At the rSCAN level, Cu3 Li1 Te4 Ti1 (space group P$\bar{4}$3m, cubic) (biaxially strained by +1.5% in the (111) plane) shows a theoretical lowest direct band-gap energy E$_{dir}$ of 1.514 eV.